| crystal | space group | system | functional | remark | result |
|---|---|---|---|---|---|
| the aqueous cleavage of the Sn-O bond of Sn(OH)3-OSn(OH)3 (a cluster model of SnO2) by OH⁻ | - | 6 further explicit waters, etchant at 1 mol/L, hydrolysis | ωB97M-V/SMD//B3LYP-D4 | this method missed its lab check; the change with temperature is unreliable; rough, as its top isn't a saddle; the metal has fewer neighbors than in many solids, so may react far more easily than its film; the metal may hold too few waters; ωB97M-V's barriers on metals are below measured ones; forms with a further bridge, which can be much lower, were left out | Gibbs energy barrier at 80 °C (largest rise from the reactants or any minimum reached first) 36.1 kJ/mol; log10 of the Eyring rate per bond in s⁻¹ (80 °C, 1 mol/L of etchant) 7.5 |
| ZnTe | #216 | (110) APB, after a lateral shift from the ideal structure | DFT (r2SCAN) | - | expansion normal to the fault 0.132 Å |
| a-InGaZnO4 model prepared by cooling at 3 K/ps | - | Ga atom (neighbours O at 1.82, 1.84 and 1.88 Å; nearest metal Ga at 2.58 Å; 1.98 Å from the defect) with the most spin in its sphere at an O vacancy (charge +1; the missing O was bonded to 3 Ga; nearest metals Ga at 1.8 Å, Ga at 2.0 Å, Ga at 2.4 Å, Ga at 2.8 Å and Zn at 3.4 Å) | DFT (r2SCAN) | a learned potential made the glass; this form is never the stable one in HSE06 | net s spin on the atom (in its PAW sphere) 0.077 electrons; net p spin on the atom (in its PAW sphere) 0.115 electrons; net d spin on the atom (in its PAW sphere) 0.011 electrons |
| adsorbed tantalum cluster of 5 atoms on clean GaN(10-10) | - | most stable 3D or vertical isomer | r²SCAN+rVV10 | - | shortest Ta-Ta distance within the cluster 2.45 Å; shortest distance to a surface N atom 1.89 Å; net Bader charge on the cluster 2.97 e; net Hirshfeld spin moment on the cluster 0.9 μB; adhesion energy against the free cluster frozen in this shape (positive if bound) 15.46 eV |
| the gas-phase dissociative electron attachment e⁻ + AgCl(CO) → AgCl⁻ + CO | - | - | r²SCAN-D4//ωB97X-D3(BJ) | not checked against measurements | thermochemical threshold energy at 0 K -0.27 eV |
| N2 adsorbed on Ge(100)-(2×1), with one H on each dimer atom | - | coverage 0.78 per nm², intact | r²SCAN+rVV10 | - | net Bader charge on the adsorbate -0.03 e; vacuum level shift on adsorption 0.02 eV |
| Si(001)-(2×1) slab with the remaining surface sites passivated by chlorine | - | band of the Si-Se stretch of SeH bonded to Si (mixed with the motion of the slab's own bonds; one mode per cell) at the reacting site after the step H2Se(g) → SeH* + H* (at the two atoms of one dimer (bare Si and bare Si)), 2.4 nm² surface cell | rev-vdW-DF2 | the product may have lower forms | harmonic wavenumber 420 cm-1 |
| amorphous InGaZnO_x (In/Ga/Zn molar ratio 1/1/2) | - | O atom (neighbours Zn at 1.90 Å (which has 4 O), Zn at 1.94 Å (4 O), Zn at 2.06 Å (4 O), In at 2.28 Å (4 O); 3.19 Å from the defect) at an O vacancy holding one H (charge 0; as H on metal; the missing O was bonded to 1 In and 2 Zn; nearest metals In at 1.6 Å, Zn at 2.2 Å, Zn at 2.4 Å, Zn at 3.1 Å and Ga at 3.4 Å) | DFT (r2SCAN) | a learned potential made the glass; it may ionize in a larger cell; this form is never the stable one in HSE06 | net s spin on the atom (in its PAW sphere) 0.007 electrons; net p spin on the atom (in its PAW sphere) 0.078 electrons |